{"compound": "Fe8Ni", "space_group": "No. 139", "method": "EAM (force field)", "shear modulus (Hill average) [GPa]": 82.14, "Young's modulus (Hill average) [GPa]": 216.5, "elastic constant C11 [GPa]": 236.3, "elastic constant C12 [GPa]": 174.2, "elastic constant C13 [GPa]": 174.7, "elastic constant C33 [GPa]": 267.5}
{"compound": "AgAu2Pd4", "space_group": "No. 15", "method": "EAM (force field)", "shear modulus (Hill average) [GPa]": 39.04, "Young's modulus (Hill average) [GPa]": 108.8, "highest zone-centre vibration of the computed cell [cm⁻¹]": 192.5, "energy of mixing from Pd4Au3 and Pd4Ag3 in the Immm structure [meV/atom]": -4.391, "Poisson's ratio (Hill average)": 0.394, "longitudinal speed of sound in a polycrystal [km/s]": 3.979}
{"compound": "BaSSeZn", "space_group": "No. 10", "method": "MACE-MPA-0 (machine-learned potential)", "shear modulus (Hill average) [GPa]": 11.07, "Young's modulus (Hill average) [GPa]": 28.61, "highest zone-centre vibration of the computed cell [cm⁻¹]": 263.1, "energy of mixing from BaZnSe2 and BaZnS2 in the P42/m structure [meV/atom]": 0.336, "Poisson's ratio (Hill average)": 0.292, "longitudinal speed of sound in a polycrystal [km/s]": 3.180}
{"compound": "BNi6Sn2", "space_group": "No. 225", "method": "MACE-MPA-0 (machine-learned potential)", "shear modulus (Hill average) [GPa]": 53.02, "Young's modulus (Hill average) [GPa]": 142.9, "elastic constant C11 [GPa]": 224.1, "elastic constant C12 [GPa]": 122.9, "elastic constant C44 [GPa]": 54.68, "Poisson's ratio (Hill average)": 0.348}
{"compound": "AlInLa", "space_group": "No. 187", "method": "PET-OMat-S (machine-learned potential)", "shear modulus (Hill average) [GPa]": 38.18, "Young's modulus (Hill average) [GPa]": 92.46, "elastic constant C11 [GPa]": 122.2, "elastic constant C12 [GPa]": 32.30, "elastic constant C13 [GPa]": 38.36, "elastic constant C33 [GPa]": 53.49}
{"compound": "Ba2HfS2Se2", "space_group": "No. 139", "method": "PBEsol", "shear modulus (Hill average) [GPa]": 30.27, "Young's modulus (Hill average) [GPa]": 77.63, "elastic constant C11 [GPa]": 132.0, "elastic constant C12 [GPa]": 30.39, "elastic constant C13 [GPa]": 26.55}
{"compound": "Co5RhRu2", "space_group": "No. 156", "method": "PET-OMat-S (machine-learned potential)", "shear modulus (Hill average) [GPa]": 113.0, "Young's modulus (Hill average) [GPa]": 282.7, "elastic constant C11 [GPa]": 353.4, "elastic constant C12 [GPa]": 117.9, "elastic constant C13 [GPa]": 98.88, "elastic constant C33 [GPa]": 365.8}
{"compound": "O8Si3Ti", "space_group": "No. 71", "method": "MACE-MPA-0 (machine-learned potential)", "shear modulus (Hill average) [GPa]": 174.2, "Young's modulus (Hill average) [GPa]": 426.2, "energy of mixing from TiO2 and SiO2 in the P42/mnm structure [meV/atom]": 44.88, "Poisson's ratio (Hill average)": 0.223, "longitudinal speed of sound in a polycrystal [km/s]": 10.86, "transverse speed of sound in a polycrystal [km/s]": 6.485}
{"compound": "Hf5N7Zr2", "space_group": "No. 139", "method": "MACE-MPA-0 (machine-learned potential)", "shear modulus (Hill average) [GPa]": 126.9, "Young's modulus (Hill average) [GPa]": 329.5, "elastic constant C11 [GPa]": 432.2, "elastic constant C12 [GPa]": 224.4, "elastic constant C13 [GPa]": 158.7, "elastic constant C33 [GPa]": 505.9}
{"compound": "GaIn3N5Sc", "space_group": "No. 44", "method": "MACE-MPA-0 (machine-learned potential)", "shear modulus (Hill average) [GPa]": 45.91, "Young's modulus (Hill average) [GPa]": 121.5, "Poisson's ratio (Hill average)": 0.323, "longitudinal speed of sound in a polycrystal [km/s]": 5.454, "transverse speed of sound in a polycrystal [km/s]": 2.789, "elastic Debye temperature [K]": 378.1}
{"compound": "Ca2O8SnTi2", "space_group": "No. 12", "method": "SevenNet-0 (machine-learned potential)", "shear modulus (Hill average) [GPa]": 40.19, "Young's modulus (Hill average) [GPa]": 107.9, "Poisson's ratio (Hill average)": 0.342, "longitudinal speed of sound in a polycrystal [km/s]": 6.410, "transverse speed of sound in a polycrystal [km/s]": 3.140, "elastic Debye temperature [K]": 443.8}
{"compound": "CoV7", "space_group": "No. 139", "method": "MEAM (force field)", "shear modulus (Hill average) [GPa]": 54.03, "Young's modulus (Hill average) [GPa]": 145.6, "elastic constant C11 [GPa]": 226.2, "elastic constant C12 [GPa]": 128.0, "elastic constant C13 [GPa]": 122.2, "elastic constant C33 [GPa]": 233.4}
{"compound": "O12Sc6Ta", "space_group": "No. 148", "method": "SevenNet-l3i5 (machine-learned potential)", "shear modulus (Hill average) [GPa]": 53.95, "Young's modulus (Hill average) [GPa]": 143.9, "elastic constant C11 [GPa]": 205.0, "elastic constant C12 [GPa]": 114.4, "elastic constant C13 [GPa]": 103.1, "elastic constant C33 [GPa]": 252.2}
{"compound": "BaCa2Zn2Ga2", "space_group": "R-3m", "method": "PET-MAD-S 1.6 (machine-learned potential)", "shear modulus (Hill average) [GPa]": 20.91, "Young's modulus (Hill average) [GPa]": 52.03, "elastic constant C11 [GPa]": 76.06, "elastic constant C12 [GPa]": 24.09, "elastic constant C13 [GPa]": 19.39, "elastic constant C33 [GPa]": 41.70}
{"compound": "Mg2SiO4", "space_group": "P-3m1", "method": "PBEsol", "shear modulus (Hill average) [GPa]": 68.75, "Young's modulus (Hill average) [GPa]": 173.0, "elastic constant C11 [GPa]": 176.1, "elastic constant C12 [GPa]": 78.39, "elastic constant C13 [GPa]": 64.28, "elastic constant C33 [GPa]": 340.5, "observed": "Mg2SiO4 (olivine, Pnma): shear modulus = 81 GPa (298 K); Mg2SiO4 (orthorhombic, Pnma): Young's modulus = 201 GPa (293 K, polycrystal average from single-crystal data)"}
{"compound": "Co5CuNi5", "space_group": "No. 8", "method": "MACE-MPA-0 (machine-learned potential)", "shear modulus (Hill average) [GPa]": 103.8, "Young's modulus (Hill average) [GPa]": 266.7, "highest zone-centre vibration of the computed cell [cm⁻¹]": 251.2, "energy of mixing from Ni5Cu6 and Ni5Co6 in the C2/m structure [meV/atom]": 23.07, "Poisson's ratio (Hill average)": 0.285, "longitudinal speed of sound in a polycrystal [km/s]": 6.226}
{"compound": "Bi3Hf4SbTi8", "space_group": "No. 8", "method": "PET-MAD-S 1.6 (machine-learned potential)", "shear modulus (Hill average) [GPa]": 37.90, "Young's modulus (Hill average) [GPa]": 100.8, "highest zone-centre vibration of the computed cell [cm⁻¹]": 280.7, "energy of mixing from HfTi2Sb and HfTi2Bi in the Cmcm structure [meV/atom]": 2.933, "Poisson's ratio (Hill average)": 0.330, "longitudinal speed of sound in a polycrystal [km/s]": 3.977}
{"compound": "CdPb3SnTe5", "space_group": "No. 8", "method": "PET-OMat-S (machine-learned potential)", "shear modulus (Hill average) [GPa]": 11.07, "Young's modulus (Hill average) [GPa]": 30.27, "Poisson's ratio (Hill average)": 0.367, "longitudinal speed of sound in a polycrystal [km/s]": 2.672, "transverse speed of sound in a polycrystal [km/s]": 1.226, "elastic Debye temperature [K]": 127.5}
{"compound": "Sc6InGaN8", "space_group": "C2", "method": "PET-MAD-S 1.6 (machine-learned potential)", "shear modulus (Hill average) [GPa]": 132.3, "Young's modulus (Hill average) [GPa]": 324.5, "highest zone-centre vibration of the computed cell [cm⁻¹]": 646.9, "energy of mixing from Sc3InN4 and Sc3GaN4 in the C2/c structure [meV/atom]": 7.296, "Poisson's ratio (Hill average)": 0.226, "longitudinal speed of sound in a polycrystal [km/s]": 8.470}
{"compound": "BIn3NP3", "space_group": "No. 8", "method": "PBEsol", "shear modulus (Hill average) [GPa]": 45.65, "Young's modulus (Hill average) [GPa]": 117.9, "highest zone-centre vibration of the computed cell [cm⁻¹]": 871.6, "Poisson's ratio (Hill average)": 0.291, "longitudinal speed of sound in a polycrystal [km/s]": 5.471, "transverse speed of sound in a polycrystal [km/s]": 2.969}
{"compound": "YZn2Ga2", "space_group": "I4/mmm", "method": "HSE06", "shear modulus (Hill average) [GPa]": 42.42, "Young's modulus (Hill average) [GPa]": 108.2, "elastic constant C11 [GPa]": 124.0, "elastic constant C12 [GPa]": 50.16, "elastic constant C13 [GPa]": 60.22, "elastic constant C33 [GPa]": 133.2}
{"compound": "NdBiSbO4I", "space_group": "I4/mmm", "method": "SevenNet-0 (machine-learned potential)", "shear modulus (Hill average) [GPa]": 24.78, "Young's modulus (Hill average) [GPa]": 64.03, "highest zone-centre vibration of the computed cell [cm⁻¹]": 517.6, "energy of mixing from NdBi2O4I and NdSb2O4I in the P4/mmm structure [meV/atom]": -17.86, "Poisson's ratio (Hill average)": 0.292, "longitudinal speed of sound in a polycrystal [km/s]": 3.405}
{"compound": "YCoIr4", "space_group": "Cmmm", "method": "MACE-MPA-0 (machine-learned potential)", "shear modulus (Hill average) [GPa]": 77.56, "Young's modulus (Hill average) [GPa]": 207.6, "highest zone-centre vibration of the computed cell [cm⁻¹]": 247.9, "Poisson's ratio (Hill average)": 0.339, "longitudinal speed of sound in a polycrystal [km/s]": 4.579, "transverse speed of sound in a polycrystal [km/s]": 2.262}
{"compound": "Ga2InLaPt", "space_group": "No. 129", "method": "PET-MAD-S 1.6 (machine-learned potential)", "shear modulus (Hill average) [GPa]": 25.75, "Young's modulus (Hill average) [GPa]": 69.55, "elastic constant C11 [GPa]": 120.2, "elastic constant C12 [GPa]": 48.11, "elastic constant C13 [GPa]": 61.27, "elastic constant C33 [GPa]": 117.0}
{"compound": "BiIrTh", "space_group": "No. 216", "method": "PET-MAD-S 1.6+D3(BJ) (machine-learned potential)", "shear modulus (Hill average) [GPa]": 32.55, "Young's modulus (Hill average) [GPa]": 89.33, "elastic constant C11 [GPa]": 182.7, "elastic constant C12 [GPa]": 83.34, "elastic constant C44 [GPa]": 24.37, "Poisson's ratio (Hill average)": 0.372}
{"compound": "Au2HfNi4Zr3", "space_group": "No. 38", "method": "PET-OMat-S (machine-learned potential)", "shear modulus (Hill average) [GPa]": 56.77, "Young's modulus (Hill average) [GPa]": 151.4, "highest zone-centre vibration of the computed cell [cm⁻¹]": 255.6, "energy of mixing from Hf2Ni2Au and Zr2Ni2Au in the P4/mbm structure [meV/atom]": 1.208, "Poisson's ratio (Hill average)": 0.333, "longitudinal speed of sound in a polycrystal [km/s]": 4.558}
{"compound": "Mo5Nb6W", "space_group": "No. 71", "method": "PET-MAD-S 1.6 (machine-learned potential)", "shear modulus (Hill average) [GPa]": 59.64, "Young's modulus (Hill average) [GPa]": 158.0, "Poisson's ratio (Hill average)": 0.325, "longitudinal speed of sound in a polycrystal [km/s]": 4.792, "transverse speed of sound in a polycrystal [km/s]": 2.442, "elastic Debye temperature [K]": 317.5}
{"compound": "Sc4Au3Ge", "space_group": "R-3m", "method": "PET-MAD-S 1.6 (machine-learned potential)", "shear modulus (Hill average) [GPa]": 26.33, "Young's modulus (Hill average) [GPa]": 72.13, "elastic constant C11 [GPa]": 147.7, "elastic constant C12 [GPa]": 77.70, "elastic constant C13 [GPa]": 65.14, "elastic constant C33 [GPa]": 125.0}
{"compound": "Ag2AuMg6Rh2Y6Zn", "space_group": "No. 174", "method": "PET-MAD-S 1.6 (machine-learned potential)", "shear modulus (Hill average) [GPa]": 23.97, "Young's modulus (Hill average) [GPa]": 63.63, "elastic constant C11 [GPa]": 86.19, "elastic constant C12 [GPa]": 39.23, "elastic constant C13 [GPa]": 56.32, "elastic constant C33 [GPa]": 78.20}
{"compound": "Ta8W", "space_group": "I4/mmm", "method": "PET-OMAD-S (machine-learned potential)", "shear modulus (Hill average) [GPa]": 30.16, "Young's modulus (Hill average) [GPa]": 85.78, "elastic constant C11 [GPa]": 216.2, "elastic constant C12 [GPa]": 166.8, "elastic constant C13 [GPa]": 165.5, "elastic constant C33 [GPa]": 223.4}
{"compound": "S4SeSr5", "space_group": "No. 12", "method": "MACE-MPA-0 (machine-learned potential)", "shear modulus (Hill average) [GPa]": 31.32, "Young's modulus (Hill average) [GPa]": 76.58, "Poisson's ratio (Hill average)": 0.223, "longitudinal speed of sound in a polycrystal [km/s]": 4.833, "transverse speed of sound in a polycrystal [km/s]": 2.887, "elastic Debye temperature [K]": 311.4}
{"compound": "AlMo8Ni3Rh4", "space_group": "No. 139", "method": "PET-OMat-S (machine-learned potential)", "shear modulus (Hill average) [GPa]": 99.15, "Young's modulus (Hill average) [GPa]": 259.4, "highest zone-centre vibration of the computed cell [cm⁻¹]": 374.7, "energy of mixing from Mo2RhAl and Mo2RhNi in the P4/mmm structure [meV/atom]": 2.769, "Poisson's ratio (Hill average)": 0.308, "longitudinal speed of sound in a polycrystal [km/s]": 5.956}